crystal	case	theory	remark	result
amorphous In-Ga-Zn oxide (In:Ga:Zn = 5:1:3)	O atom (bonded to 3 In and 1 Zn; to 4 In and 1 Zn without the defect; 3.55 Å from the defect) at interstitial H (charge +1; as a hydroxyl; nearest metals In at 2.6 Å, In at 2.6 Å, In at 2.7 Å, In at 2.7 Å and In at 2.8 Å)	LAK on r2SCAN geometries	such values missed their lab check; a learned potential made the glass	nuclear quadrupole coupling constant C_Q of ¹⁷O 2.88 MHz
amorphous In-Ga oxide (In:Ga = 3:1)	O atom (bonded to 4 In; 2.97 Å from the defect) at interstitial H (charge +1; as a hydroxyl; nearest metals Ga at 2.2 Å, In at 2.6 Å, In at 2.6 Å, In at 2.7 Å and In at 2.7 Å)	HSE06 on r2SCAN geometries	such values missed their lab check; a learned potential made the glass	nuclear quadrupole coupling constant C_Q of ¹⁷O 2.25 MHz
amorphous In-Ga-Zn-O (In:Ga:Zn = 2:1:3)	O atom (bonded to 1 In and 3 Zn at 1.90 to 2.06 Å), no defects, quench #3	HSE06 on r2SCAN geometries	such values missed their lab check; a learned potential made the glass	nuclear quadrupole coupling constant C_Q of ¹⁷O 1.84 MHz
amorphous InGaZnO4 of low density (5.24 g/cm³)	O atom (bonded to 2 In and 1 Ga; 2.93 Å from the defect) at an O vacancy with one H 2.1 Å away (charge -1; as H on metal; the missing O was bonded to 2 Ga and 1 Zn; the metals nearest to the vacant site are Ga at 1.4 Å, Ga at 1.4 Å, Zn at 1.9 Å, Ga at 3.8 Å and In at 3.8 Å)	r2SCAN	such values missed their lab check; a learned potential made the glass; metals trap two of the electrons, and in HSE06 such forms are almost never as stable as charge +1	nuclear quadrupole coupling constant C_Q of ¹⁷O 4.90 MHz; asymmetry η_Q of the quadrupole coupling tensor 0.58